First-principles data

Calculations on NaScS2 (sodium scandium sulfide) [R-3m] with r2SCAN, harmonic yield a mean force constant of Na by r2SCAN of 38 N/m.